## 2H-WS<sub>2</sub>:Cl (P63/mmc, 6.25% S-site substitution, [Cl] = 2.3×10²¹ cm⁻³), bulk, supercell with neutral dopants, fixed undoped r2SCAN+rVV10 lattice, Wyckoff site symmetry 3m, spin-orbit coupling omitted
r²SCAN on r²SCAN+rVV10 geometries results
remark: the same calculation in HSE06 missed its lab check; another form is close in energy, and other methods may prefer it
calculated doping-induced band gap change between the host-like band edges: -0.147 eV

## ditungsten nitride (W<sub>2</sub>N) (space group I4<sub>1</sub>/amd), interstitial Be (Be<sub>i</sub>) diffusion
DFT-r2SCAN results
q<sub>Bader</sub>(Be) at the transition state: 1.20 e
magnetic moment of Be at the transition state: 0 μB
saddle-point relaxation volume: 15.4 Å³
shortest Be–N separation in the transition-state geometry: 1.61 Å

## iridium monosilicide (IrSi) (space group Pnma), interstitial P (P<sub>i</sub>) diffusion, stable configuration: substitutional P on the Si sublattice plus the ejected Si atom
DFT-r2SCAN results
remark: not checked against measurements; the lowest interstitial has a host atom off its site, which may take a high barrier to reach; in the undisturbed crystal it would dissolve less, bind to vacancies more strongly and perhaps move faster; one hop wasn't confirmed by a DFT saddle, so a barrier may be higher
classical migration barrier in the [010] direction (no zero-point correction): 1.33 eV
E<sub>m</sub> along [010] (with ZPE): 1.31 eV

## amorphous oxide of Ga and Zn in the atomic ratio 1:5, Ga atom (bonded to 4 O; 2.86 Å from the defect) at an O vacancy holding one H (charge -1; as H on metal; the missing O was bonded to 2 Ga and 1 Zn; nearest metals Ga at 1.6 Å, Zn at 2.0 Å, Ga at 2.9 Å, Zn at 3.0 Å and Zn at 3.3 Å)
LAK on r²SCAN geometries results
remark: such values missed their lab check; a learned potential made the glass; metals trap two of the electrons, and in HSE06 such forms are almost never as stable as charge +1; the sign means little, as η is near 1
C_Q (e²qQ/h) of ⁷¹Ga: -23.5 MHz

## transition state of the gas-phase oxidative addition Cu(hfac) + H2O → CuH(hfac)(OH), singlet path; hfac: hexafluoroacetylacetonate
ωB97X-D3(BJ) results
unsigned imaginary frequency ν<sub>i</sub>: 348 cm^-1
sum of Hirshfeld charges on the atoms of the first reactant: 0.19 e

## BiSbTe<sub>3</sub> (space group P2/m), Te-site Br, ordered alloy, 1e site, 2 Sb + 4 Bi neighbours at a mean 3.23 Å
DD-RSH-CAM results
remark: a further charge may be stable; this method missed its lab check
highest stable charge state: 1 e
lowest value of q among the stable charge states: 0.00 e

## Al_5/1T-SnS<sub>2</sub> (monolayer), most stable structure located, not reacted with the substrate
rev-vdW-DF2 results
remark: the same calculation in r2SCAN+rVV10 missed its lab check; a larger cell may hold a lower, longer shape; rests on an intact structure that is metastable against reacting with the surface
E<sub>f</sub>/atom, referenced to the bulk metal: 0.50 eV
cluster binding energy per atom with respect to atoms in vacuum (> 0 if bound): 2.85 eV

## thermal ALD of CoSi<sub>2</sub> on Co/Si-terminated CoSi<sub>2</sub>(110) using CoCl<sub>2</sub>(tmeda) followed by SiH<sub>2</sub>I<sub>2</sub>, doses: 10 Pa for 2 s then 100 Pa for 10 s, with 5 s purges, tmeda: tetramethylethylenediamine
a mean-field microkinetic model on rev-vdW-DF2 (worse than guessing on published processes) results
remark: this model missed its lab check; growth from the precursor alone may be false; the model has no sink for the precursor's carbon, so any that stays limits growth; some by-products' volatility is assumed; no growth of CoSi2, with solid C favoured; that may be false, as this functional puts deposition too far uphill; not yet steady
net Co atom uptake per ALD cycle at 100 °C: 0.021 atoms/nm²
net Si atom uptake per ALD cycle at 100 °C: 0.042 atoms/nm²